First-principles data

A substitutional Ge impurity at the B site in NaBC (P-6m2) (on 1 of 12 sublattice sites) was studied in r2SCAN+D3(BJ), where its substitutional energy equals 2.83 eV. Within HSE06 hybrid DFT, C substituting for N in Mn3AuN (Pm-3m) (1 in 8) (remark: not the ground state) is found to have a substitutional energy of 1.30 eV. Within DFT-LDA, a substitutional Pt impurity at the Fe site (14-fold site) in Fe4Al3B2 (P4/mmm) (on 1 of 16 sublattice sites) (remark: doubtful: it includes the strain energy of another functional's geometry) is found to have a substitutional energy of 0.19 eV. Within DFT-LDA, As substituting for Zn in LiNbO3-type ZnGeO3 (R3c) (1 in 8) (remark: doubtful: it includes the strain energy of another functional's geometry) is found to have a substitutional energy of 3.49 eV. A substitutional Ge impurity at the Si site (site 1 of 2) in TaSiC2 (Cm) (on 1 of 12 sublattice sites) was studied in r2SCAN meta-GGA, where its substitutional energy equals 1.45 eV. Sc substituting for Ru in B2 RuAl (Pm-3m) (1 in 16) was studied in PET-OMat-S (machine-learned potential), where its substitutional energy equals 0.20 eV. Within r2SCAN+rVV10, a substitutional S impurity at the Te site (site 2 of 7) in HfPd3Te7Se (P3m1) (on 1 of 21 sublattice sites) is found to have a substitutional energy of 0.14 eV. A substitutional Lu impurity at the Sc site in Sc2HfIn (P4/mmm) (on 1 of 16 sublattice sites) was studied in MACE-MPA-0 (machine-learned potential), where its substitutional energy equals 0.10 eV. Within SOGGA11, a substitutional Au impurity at the Mo site in wolframite-type ZnMoO4 (on 1 of 4 sublattice sites) (remark: doubtful: it includes the strain energy of another functional's geometry) is found to have a substitutional energy of 10.42 eV. Within DFT (PBEsol), a substitutional Al impurity at the Sn site (site 1 of 3) in La2Pd3ZnSn4 (C222) (on 1 of 12 sublattice sites) is found to have a substitutional energy of -0.22 eV. A substitutional In impurity at the Mg site in SrMg2Cu2Sn2 (R-3m) (on 1 of 8 sublattice sites) was studied in r2SCAN meta-GGA, where its substitutional energy equals 0.69 eV. Within PET-OMat-S (machine-learned potential), a substitutional Zn impurity at the Ge site in GeSe2 (I-42d) (on 1 of 10 sublattice sites) is found to have a substitutional energy of 0.94 eV. Within HSE06 hybrid DFT, a substitutional Cd impurity at the Au site in CaAuGa6 (P4/mmm) (on 1 of 4 sublattice sites) is found to have a substitutional energy of 1.38 eV. Within BEEF-vdW, a substitutional Sb impurity at the Si site in ordered Sn0.5Ge0.25Si0.25 (P-6m2) (on 1 of 8 sublattice sites) (remark: doubtful: it includes the strain energy of another functional's geometry) is found to have a substitutional energy of 0.24 eV. A substitutional Au impurity at the Cu site in Pd3CuGa2 (P4/mmm) (on 1 of 4 sublattice sites) was studied in SevenNet-0 (machine-learned potential), where its substitutional energy equals 0.05 eV. A substitutional S impurity at the O site in YbBi2O4I (P4/mmm) (on 1 of 16 sublattice sites) was studied in HSE06 hybrid DFT, where its substitutional energy equals 3.22 eV. Ti substituting for Hf (15-fold site) in Hf5AlSn2 (C2/c) (1 in 20) was studied in r2SCAN meta-GGA, where its substitutional energy equals 0.23 eV. Within HSE06 hybrid DFT, a substitutional Pb impurity at the Sb site in YZrSb (I4/mmm) (on 1 of 10 sublattice sites) (remark: doubtful: it includes the strain energy of another functional's geometry) is found to have a substitutional energy of 1.40 eV. Within GAM, a substitutional Pb impurity at the In site in HInO2 (P213) (on 1 of 8 sublattice sites) is found to have a substitutional energy of 1.91 eV. Fe substituting for Pt in Li2PtH6 (Fm-3m) (1 in 8) was studied in DFT (PBEsol), where its substitutional energy equals 3.49 eV. A substitutional Si impurity at the Sb site (next to 3 Al and 1 Ga) in ordered Ga0.625Al0.375Sb (Cmm2) (on 1 of 16 sublattice sites) was studied in SCAN+rVV10 (remark: doubtful: it includes the strain energy of another functional's geometry), where its substitutional energy equals 0.92 eV. Ag substituting for Pd in La2Pd2In (P4/mbm) (1 in 12) was studied in r2SCAN+SOC, where its substitutional energy equals 1.11 eV. Cd substituting for Mg in MgLa2CBi (P4/mmm) (1 in 6) was studied in r2SCAN meta-GGA, where its substitutional energy equals 0.36 eV. Within DFT-LDA, a substitutional Nb impurity at the Sn site in Cu3Sn (P63/mmc) (on 1 of 6 sublattice sites) (remark: doubtful: it includes the strain energy of another functional's geometry) is found to have a substitutional energy of 1.42 eV. Within HSE06+D3(BJ), a substitutional Cl impurity at the Br site in CuAs7PS7Br (P21/c) (on 1 of 4 sublattice sites) is found to have a substitutional energy of -0.19 eV. A substitutional Lu impurity at the Hf site (site 3 of 4) in ordered HfS0.25Se0.75Te (Pm) (on 1 of 8 sublattice sites) was studied in optB88-vdW (remark: doubtful: it includes the strain energy of another functional's geometry), where its substitutional energy equals -0.48 eV. A substitutional Si impurity at the Ga site in ordered Ca2AgIn0.5Ga0.5 (R-3m) (on 1 of 4 sublattice sites) was studied in SevenNet-l3i5 (machine-learned potential), where its substitutional energy equals 0.05 eV. A substitutional Na impurity at the Al site in Ta3Al2C (P4132) (on 1 of 8 sublattice sites) was studied in mBEEF (remark: doubtful: the cell isn't fully relaxed), where its substitutional energy equals 3.31 eV. A substitutional Hg impurity at the In site (site 4 of 5) in ordered In0.875Ga0.125P0.75Sb0.25 (Cm) (on 1 of 14 sublattice sites) was studied in HSE06 hybrid DFT (remark: doubtful: it includes the strain energy of another functional's geometry), where its substitutional energy equals 1.49 eV. A substitutional Ga impurity at the Pt site in CrPt4PdP (P4/mmm) (on 1 of 16 sublattice sites) was studied in r2SCAN meta-GGA, where its substitutional energy equals 0.09 eV. A substitutional In impurity at the Si site in ordered MgSn0.5Si0.5N2 (I-42m) (on 1 of 5 sublattice sites) was studied in r2SCAN+rVV10, where its substitutional energy equals 5.26 eV. Within r2SCAN+D3(BJ), a substitutional S impurity at the Cl site in Cs2LiRhCl6 (P-3m1) (on 1 of 18 sublattice sites) is found to have a substitutional energy of 2.25 eV.